IrRhCo2 (Cm), -1% uniaxial strain along [010]
functional: PET-OMat-S (machine-learned potential)
strain-induced change in total energy: 1.259 meV/atom
longitudinal stress in uniaxial tension (+) or compression (−): -3.167 GPa

MoPt2Ni2Si4 (P3m1)
functional: MACE-MPA-0 (machine-learned potential)
remark: without LO-TO splitting
ω_max(Γ): 353 cm-1

ordered CuIn0.5Al1.5 (Fmm2)
functional: MACE-MPA-0 (machine-learned potential)
ΔH_f: -0.06 eV/atom

SnSSe, sheet
functional: PBE
remark: without LO-TO splitting
ω_max(Γ): 315 cm-1